Compound; Symmetry; System; Functional; Result
RuIr2Ni3Si3; Amm2, orthorhombic; -; PBEsol; density of states N(E) averaged over approximately EF ± 0.2 eV 0.503 states/eV per atom
Co2HfGa2; I4/mmm, tetragonal; on the lattice of Co2HfSi2; PBEsol; density of states N(E) averaged over approximately EF ± 0.2 eV 0.561 states/eV per atom
V3BiSb; R-3m, rhombohedral; -0.5% biaxial strain in the (0001) plane; r²SCAN; "density of states N(E) averaged over approximately EF ± 0.2 eV 0.931 states/eV per atom; E_strain 0.664 meV atom⁻¹; mean in-plane stress (negative in compression) -1.222 GPa"
CdPbS2; P4/mmm, tetragonal; on the lattice of MgPbS2; PBE; density of states N(E) averaged over approximately EF ± 0.2 eV 0.131 states/eV per atom
Ge3C; P3m1; -; WC; "density of states N(E) averaged over approximately EF ± 0.2 eV 0.200 states/eV per atom; average Fermi velocity 4.529 10⁵ m/s"
YZrTe2; R-3m; at 6 GPa; PBE; "density of states N(E) averaged over approximately EF ± 0.2 eV 0.655 states/eV per atom; average Fermi velocity 5.487 10⁵ m/s"
hexagonal ReB2; -; at 2 GPa; LAK; density of states N(E) averaged over approximately EF ± 0.2 eV 0.199 states/eV per atom
MoReP2Br2; P-6m2, hexagonal; -; LDA (VWN); density of states N(E) averaged over approximately EF ± 0.2 eV 0.629 states/eV per atom
HfTaNb2N4; P2/m, monoclinic; at 10 GPa; PBEsol; density of states N(E) averaged over approximately EF ± 0.2 eV 0.369 states/eV per atom
TaGe; F-43m, cubic; -; PBE; "density of states N(E) averaged over approximately EF ± 0.2 eV 0.856 states/eV per atom; average Fermi velocity 3.649 10⁵ m/s"
Zr2Nb3C2N3; R3m; -1% biaxial strain in the (11-20) plane; LDA; density of states N(E) averaged over approximately EF ± 0.2 eV 0.335 states/eV per atom
TiRu2Cu; P4/mmm, tetragonal; on the lattice of TiRu2Al; WC; "density of states N(E) averaged over approximately EF ± 0.2 eV 1.241 states/eV per atom; average Fermi velocity 3.109 10⁵ m/s"
TaZrCN; R3m, rhombohedral; -; rSCAN; "density of states N(E) averaged over approximately EF ± 0.2 eV 0.285 states/eV per atom; average Fermi velocity 7.836 10⁵ m/s"
NbMoN2; P-3m1, trigonal; -; PBE; density of states N(E) averaged over approximately EF ± 0.2 eV 0.390 states/eV per atom
Hf2TiMoSi4; Pmmm; -; r²SCAN; density of states N(E) averaged over approximately EF ± 0.2 eV 0.544 states/eV per atom
LiPt6Pd; P4/mmm, tetragonal; -1% uniaxial strain along [001]; PBEsol; "density of states N(E) averaged over approximately EF ± 0.2 eV 1.010 states/eV per atom; E_strain 0.711 meV atom⁻¹; applied uniaxial stress (σ > 0 for tension) -1.804 GPa"